First-principles data

Compound  System  Theory  Remark  Difference in conduction band edge energy between spin channels (minority minus majority) [eV]
heavily cadmium-doped GaN (P63mc, 6.25% of the gallium replaced, 2.7×10²¹ dopant atoms/cm³)  neutral dopants on a regular lattice, r2SCAN cell of the dopant-free crystal, SOC off  HSE06 on r²SCAN geometries  not checked against measurements; unreliable, as the coarse k-mesh may polarize the carriers falsely; its carriers are neither clearly free nor bound  0.038